Simulation summary

Calculations on Sr2CdWO6 (P21/c) (element: O, face: (0 1 0)) with r²SCAN+U yield a surface oxygen vacancy formation energy of 3.31 eV.

Calculations on CaZn15Nb8N24 (P1) with r²SCANh yield a net magnetization of 0.00 μB/atom.

With r²SCAN, we obtain for the (010) surface of Sr3In3Al2 (Cmcm) (remark: on (010), N next to Sr, H to In) a NH3 dissociated-state energy with the fragments next to each other (r2SCAN meta-GGA) of -0.46 eV.

Calculations on Ni7Cu2 (P-3m1) with r²SCAN yield a G-modulus of 94 GPa and a Young's modulus E of 244 GPa.

With r²SCAN, we obtain for Gd3AsS2 (P-3m1) an elongation of the Wulff polyhedron of 1, an equilibrium crystal shape (ECS) flatness of 1.01, a dominant facet family's share of the equilibrium crystal shape (ECS) area of 100 %, a mean specific surface energy of the Wulff polyhedron of 0.71 J/m^2, an E_form (5 nm NP) of -1.956 eV per atom and an equilibrium morphology sphericity of 0.81.

With r²SCAN, we obtain for Pd3Ag4(001) (Immm) a vacuum work function of 4.51 eV.

With r²SCAN+rVV10, we obtain for HfSbTe (Immm) a net magnetization of 0.00 μB/atom.

Calculations on FeVTe2 (P-3m1) with HSE yield an atomic volume of 23.2 Å³ per atom.

With r²SCAN, we obtain for Dy2O2(CN2) (P-3m1) a high-frequency dielectric constant ε_∞ (r2SCAN) of 3.85.

Calculations on Ti3NbPb2C2 (P3m1) with r²SCAN+rVV10 yield a formation enthalpy of -0.62 eV per atom.

Calculations on MnAl5 (P-62m) with r²SCAN yield a bulk modulus B_0 of 78 GPa.

Calculations on MgHgZn2S4 (I-42m) with r²SCAN yield a crystal density of 4.62 g/cm³, an energy relative to the most stable decomposition products of 30 meV/atom and an E_coh of 3.04 eV per atom.

Calculations on interstitial Cl in SnGeTe2 (Pm) with the study of a defect (r²SCAN+rVV10, against HSE06's band edges) yield a ΔH_f of the defect at E_F = E_VBM + E_g/2 in its most favorable growth limit of 1.09 eV and an interstitial formation energy at mid-gap (elemental reference) of -0.51 eV.

Calculations on an Al-on-Si substitution (Al_Si) in silica (Ibam) with the study of a defect (r²SCAN, against HSE06's band edges, with one trapped carrier's self-interaction removed) yield a ΔH_f of the defect at E_F = E_VBM + E_g/2 in its most favorable growth limit of 0.39 eV.

With r²SCAN, we obtain for Rh4Ge (Cmmm) a G-modulus of 76 GPa and a Young's modulus E of 203 GPa.

With r²SCAN+rVV10, we obtain for La2Ni2In (P4/mbm) a bulk modulus B_0 of 70 GPa.

With r²SCAN+rVV10, against HSE06's band edges, we obtain for Co in an interstitial position (Co_i) in Mg2HgTe3 (Cc) a donor CTL below the CB minimum of 0.37 eV, an acceptor charge transition level referenced to the VBM of 1.70 eV and a depth of the defect's deepest level from the nearer band edge of 0.79 eV.

With r²SCAN+rVV10, we obtain for Sc3TaN4 (P63/mmc) a bulk modulus B_0 of 257 GPa.

Calculations on a Ge-on-Ga substitution (Ge_Ga) in Ga2BiP (I-42d) with a hydrogen-like model (on r²SCAN+rVV10's band mass) (remark: a hydrogen-like estimate) yield a donor level below the CBM (HSE06) of 0.00 eV and an ionisation energy of the defect's deepest level with respect to the nearer band edge (HSE06) of 0.00 eV.

With r²SCAN+rVV10, we obtain for LuIn7Se20(10-1) (Cm) a γ_surf of 0.15 J/m^2.

Calculations on MgBeSn2As4 (I-4) with the study of doping limits (r²SCAN+rVV10, against HSE06's band edges) yield an E_C − E_F at the n-type doping limit of 0.01 eV and a p-type pinning level E_pin − E_VBM of 0.30 eV.

With r²SCAN, we obtain for Cu2Cd3P10 (R3m) a bulk modulus B_0 of 72 GPa.

Calculations on Cu4Al7GeO16 (P2/m) with r²SCAN+U yield a formation enthalpy of -2.48 eV per atom.

Calculations on LaCoSb2 (P4/nmm) with r²SCAN yield a largest site-resolved magnetic moment of 1.46 μ_B, a μ_0M_s of 0.00 T, an unsigned degree of spin polarisation at E_F of 0.00 % and an energetic preference for ferromagnetism over the lowest-lying alternative ordering of -23 meV per magnetic atom.

Calculations on Rh5Si3 (Pbam) with r²SCAN yield a G-modulus of 82 GPa and a Young's modulus E of 217 GPa.

With r²SCAN, we obtain for the (201) surface of Sc2Zn2In (P4/mbm) a γ_surf of 1.27 J/m^2.

Calculations on Mn3Co4Ga (R-3m) with r²SCAN yield a largest site-resolved magnetic moment of 3.25 μ_B, a μ_0M_s of 0.00 T, an unsigned degree of spin polarisation at E_F of 0.00 % and an energetic preference for ferromagnetism over the lowest-lying alternative ordering of -16 meV per magnetic atom.

Calculations on the (010) surface of Sc4V23HgGe24 (C2) with r²SCAN yield a γ_surf of 1.53 J/m^2.

With r²SCAN, we obtain for CaFe2B6 (Immm) a net magnetization of 0.00 μB/atom.

Calculations on Zr4CuAl(211) (I422) with r²SCAN (remark: on the ZrCu side of (211), next to Cu and Zr) yield a H2 dissociated-state energy with the fragments next to each other (r2SCAN meta-GGA) of -2.13 eV.

With HSE, we obtain for Ca3Nb2O8 (I41/a) a computed band gap of 5.29 eV.

With r²SCAN+rVV10, we obtain for Ca2HfO4 (Pbam) a formation enthalpy of -3.58 eV per atom.